DFT-r2SCAN predicts that Nb3Cr3Ge2 in R32 (remark: doubtful: it includes the strain energy of another functional's geometry) has an E_form of -0.07 eV atom⁻¹.
DFT (LDA) gives In2Al2N3Sb in R3m (remark: doubtful: it includes the strain energy of another functional's geometry) an E_form of -0.78 eV atom⁻¹.
LAK gives BaAsO3 in Fm-3m (remark: doubtful: it includes the strain energy of another functional's geometry) an E_form of -2.03 eV atom⁻¹.
DFT-r2SCAN gives Ca4NiCo3 in Pmm2 (remark: doubtful: it includes the strain energy of another functional's geometry) an E_form of 0.17 eV atom⁻¹.
rSCAN gives Hf2Al in I4/mmm (remark: doubtful: it includes the strain energy of another functional's geometry) an E_form of -0.28 eV atom⁻¹.
DFT-HSE06 predicts that Ir2PtNi in Pmm2 (remark: doubtful: it includes the strain energy of another functional's geometry) has an E_form of 0.06 eV atom⁻¹.
MACE-MPA-0 (machine-learned potential) predicts that LaSiO in R-3m has an E_form of -2.18 eV atom⁻¹.
SOGGA predicts that Sn2Pb11Si in R3m (remark: doubtful: it includes the strain energy of another functional's geometry) has an E_form of 0.37 eV atom⁻¹.
DFT-r2SCAN gives ordered YTe0.5S0.5 in R-3m an E_form of -1.93 eV atom⁻¹.
PET-MAD-S 1.6 (machine-learned potential) gives Ba4SnF10 in I4/m an E_form of -3.84 eV atom⁻¹.
DFT-HSE06 gives CsSrCaO6Cl in R3 an E_form of -1.06 eV atom⁻¹.
MACE-MPA-0 (machine-learned potential) predicts that TaMo2Se4Te2 in P3m1 (remark: doubtful: it includes the strain energy of another functional's geometry) has an E_form of -0.51 eV atom⁻¹.
r²SCAN+D3(BJ) gives HfTiVS6 in P312 an E_form of -1.47 eV atom⁻¹.
DFT-r2SCAN predicts that GeBi2Sb2Te7 in P-3m1 (remark: doubtful: it includes the strain energy of another functional's geometry) has an E_form of -0.16 eV atom⁻¹.
DFT-PBEsol gives BaPtO3 in P63/mmc an E_form of -1.58 eV atom⁻¹.
SevenNet-l3i5+D3(BJ) (machine-learned potential) gives LaBaO2Br in I4mm an E_form of -3.01 eV atom⁻¹.